Simulation summary

| Compound | Symmetry | System | Method | Remark | Result |
|---|---|---|---|---|---|
| Sc3SbBi2 | P-3m1, No. 164 | - | MACE-MPA-0 (machine-learned potential) | - | bulk modulus 62 GPa |
| Nb2RuCo | P4/mmm, No. 123 | - | PET-OMat-S (machine-learned potential) | - | formation energy -0.09 eV/atom |
| AtCl3 | Cmc21, No. 36 | under +3.6% shear between [100] and [001] | rVV10 | doubtful: it relaxed to a cell whose proportions differ from the given one's by over 8%; without LO-TO splitting | highest zone-center phonon frequency 292 cm-1 |
| HfSn2S6 | P-31m, No. 162 | - | r²SCAN+D3(BJ) | - | formation energy -0.96 eV/atom |